Simulation summary

[transition-state theory on r²SCAN+rVV10] OH-terminated amorphous HfO2 (6.7 OH nm⁻²), reaction HfCl4 → HfCl3* + Cl* at a full inhibitor layer of trimethoxy(propyl)silane (bound by Si(nPr)(OMe)3 + H* → SiC5H13O2* + CH4O; 2.5 per nm²), less one molecule per cell,, 1.19 nm² supercell, gas pressure 10 Pa (remark: not checked against measurements; from a constrained structure, not a true saddle; one patch of a glass that a learned potential made; the product can fall back, so it assumes a further step that takes 1 s; with estimated vibrations): log10 of the site-normalized net reaction rate in s⁻¹ at 150 °C, with competing channels neglected = -6.5, log10 of the site-normalized net reaction rate in s⁻¹ at 250 °C, with competing channels neglected = -5.2, log10 of the site-normalized net reaction rate in s⁻¹ at 350 °C, with competing channels neglected = -4.5
[transition-state theory on optB88-vdW//r²SCAN+rVV10] bare Cu(111), reaction [C5H4N]* + Hf(NMe2)4 → NMe2* + [C5H4N]Hf(NMe2)3* (Hf(NMe2)4 = tetrakis(dimethylamido)hafnium) at a full inhibitor layer of pyridine (bound by pyridine → C5H4N* + ½ H2; 4.7 per nm²), 1.48 nm² cell, gas at 10 Pa (remark: not checked against measurements; a surface atom is drawn up, over an unknown barrier; from a constrained structure, not a true saddle; the final products' energy is unknown; with estimated vibrations): log10 of the site-normalized net reaction rate in s⁻¹ at 150 °C, with competing channels neglected = -26.4, log10 of the site-normalized net reaction rate in s⁻¹ at 250 °C, with competing channels neglected = -22.4, log10 of the site-normalized net reaction rate in s⁻¹ at 350 °C, with competing channels neglected = -19.6
[transition-state theory on r²SCAN+rVV10] bare Ru(0001), reaction HfCp(OMe)3 → Hf(C5H5)(OMe)2* + OMe* (HfCp(OMe)3 = (cyclopentadienyl)trimethoxohafnium) at a full inhibitor layer of acetic acid (bound by AcOH → C2H3O2* + ½ H2; 7.6 per nm²), less one molecule per cell,, 1.57 nm² cell, gas at 10 Pa (remark: not checked against measurements; a product has no bond to the surface, and might desorb; an unconfirmed saddle; the inhibitors move aside, over an unknown barrier; the product can fall back, so it assumes a further step that takes 1 s; with estimated vibrations): log10 of the site-normalized net reaction rate in s⁻¹ at 150 °C, with competing channels neglected = -16.5, log10 of the site-normalized net reaction rate in s⁻¹ at 250 °C, with competing channels neglected = -14.8, log10 of the site-normalized net reaction rate in s⁻¹ at 350 °C, with competing channels neglected = -15.4
[transition-state theory on rev-vdW-DF2//r²SCAN+rVV10] bare W(110), reaction [CH3S]* + HfCl4 → Cl* + [CH3S]HfCl3 at a full inhibitor layer of methanethiol (bound by MeSH → CH3S* + ½ H2; 8.1 per nm²), less one molecule per cell,, 1.48 nm² cell, gas at 10 Pa (remark: not checked against measurements; a lower path may exist; the reference layer relaxed to a lower form; with estimated vibrations): log10 of the site-normalized net reaction rate in s⁻¹ at 150 °C, with competing channels neglected = -13.3, log10 of the site-normalized net reaction rate in s⁻¹ at 250 °C, with competing channels neglected = -11.1, log10 of the site-normalized net reaction rate in s⁻¹ at 350 °C, with competing channels neglected = -9.5
[transition-state theory on r²SCAN+rVV10] amorphous Si3N4 with surface densities of 4.3 NH2 and 4.3 NH per nm², reaction [C4H10O3Si]H* + HfCl4 → [C4H10O3Si]HfCl3* + HCl at a full inhibitor layer of butyltrihydroxysilane (bound by Si(nBu)(OH)3 + NH2* → SiC4H11O3* + NH3; 3.4 per nm²), less one molecule per cell,, 1.16 nm² supercell, gas pressure 10 Pa (remark: not checked against measurements; its edge-sharing tetrahedra may be unusually reactive; no saddle was found; one patch of a glass that a learned potential made; the products lie above the transition state; the reference layer relaxed to a lower form; the slab has a lower form; with estimated vibrations): log10 of the site-normalized net reaction rate in s⁻¹ at 150 °C, with competing channels neglected = 2.1, log10 of the site-normalized net reaction rate in s⁻¹ at 250 °C, with competing channels neglected = 4.0, log10 of the site-normalized net reaction rate in s⁻¹ at 350 °C, with competing channels neglected = 4.1
[transition-state theory on r²SCAN+rVV10] OH-terminated amorphous Al2O3 (7.2 OH nm⁻²), reaction MoCl5 → MoCl4* + Cl* at a full inhibitor layer of butylsilane (bound by SiH3(nBu) + H* → SiC4H11* + H2; 2.7 per nm²), less one molecule per cell,, 1.11 nm² supercell, gas pressure 10 Pa (remark: not checked against measurements; from a constrained structure, not a true saddle; in the adsorbed product the ligand only bridges to the surface; one patch of a glass that a learned potential made; the constraint may raise the top; the product can fall back, so it assumes a further step that takes 1 s; the slab has a lower form; with estimated vibrations): log10 of the site-normalized net reaction rate in s⁻¹ at 250 °C, with competing channels neglected = -4.3, log10 of the site-normalized net reaction rate in s⁻¹ at 400 °C, with competing channels neglected = -6.4, log10 of the site-normalized net reaction rate in s⁻¹ at 550 °C, with competing channels neglected = -7.8
[transition-state theory on r²SCAN+rVV10] OH-terminated amorphous SiO2 (4.1 OH nm⁻²), reaction O-[C3H9Si]* + Ir(acac)3 → O-Ir(acac)2* + [C3H9Si]acac (Ir(acac)3 = tris(acetylacetonato)iridium) at a full inhibitor layer of (dimethylamino)trimethylsilane (bound by SiMe3(NMe2) + H* → SiC3H9* + C2H7N; 2.8 per nm²), 1.45 nm² supercell, gas pressure 10 Pa (remark: not checked against measurements; crowded by its periodic images; from a constrained structure, not a true saddle; one patch of a glass that a learned potential made; the final products' energy is unknown; the slab has a lower form; with estimated vibrations): log10 of the site-normalized net reaction rate in s⁻¹ at 150 °C, with competing channels neglected = -55.7, log10 of the site-normalized net reaction rate in s⁻¹ at 250 °C, with competing channels neglected = -46.0, log10 of the site-normalized net reaction rate in s⁻¹ at 350 °C, with competing channels neglected = -39.3
[transition-state theory on r²SCAN+rVV10] bare TiN(100), reaction RuCp2 → C10H9Ru* + H* (by C-H scission, on the surface's metal atoms; RuCp2 = bis(cyclopentadienyl)ruthenium) at a full inhibitor layer of acetic acid (bound by AcOH → C2H3O2* + ½ H2; 5.6 per nm²), less one molecule per cell,, 1.78 nm² cell, gas at 10 Pa (remark: not checked against measurements; assumes that the H is carried off; from a constrained structure, not a true saddle; other bonds change too; with estimated vibrations): log10 of the site-normalized net reaction rate in s⁻¹ at 150 °C, with competing channels neglected = -4.9, log10 of the site-normalized net reaction rate in s⁻¹ at 250 °C, with competing channels neglected = -3.7, log10 of the site-normalized net reaction rate in s⁻¹ at 350 °C, with competing channels neglected = -3.0